- BaCa intermetallic in No. 194, in the BaSr lattice: DFT-r2SCAN average distance from each atom to its closest neighbor 4.401 angstrom, average Ca-site bond length (12 nearest neighbors) 4.417 angstrom
- BaZrAsPO₈ in No. 8, under biaxial strain of -2.4% in the (001) plane, other dimensions fixed: DFT-r2SCAN average distance from each atom to its closest neighbor 1.730 angstrom, shortest Zr–X distance (X in the first shell) 2.031 angstrom, longest Zr–neighbour distance in the first coordination sphere 2.089 angstrom